## TaNbO5 [P2/m], neutral Nb interstitial, 28-atom cell, from the pure elements
LDA results
remark: doubtful: it includes the strain energy of another functional's geometry
defect formation enthalpy ΔHf: -0.01 eV